DFT results

Q: What does optB88-vdW give for Y incorporated on the Sr sublattice (Y_Sr) in K2NiF4-type distrontium ruthenate (site fraction 1/10)?
A: The density of states within about 0.4 eV of the Fermi level is 0.468 states/eV per atom.

Q: What does SOGGA11 give for Y₈SbTe₄Se₃ in R3̄m, no. 166?
A: The density of states within about 0.4 eV of the Fermi level is 0.454 states/eV per atom.